compound  space group  case  functional  result
tetragonal LiAlS2  P-4m2  -  WC  formation energy -1.28 eV/atom
tetragonal Ti2N2O  I4/mmm  -  DFT (PBEsol)  formation energy -2.06 eV/atom
orthorhombic Sc3Sb2Se  Immm  -3.6% strain applied along the [100] axis  HSE06 hybrid DFT  density of states within about 0.2 eV of the Fermi level 0.293 states/eV per atom; energy relative to the unstrained cell 9.960 meV/atom; uniaxial stress, positive in tension -3.776 GPa
NiSiO3  R-3  on the lattice of NiGeO3  DFT (PBEsol)  lowest optical phonon at the zone centre (negative if imaginary) 161.4 cm⁻¹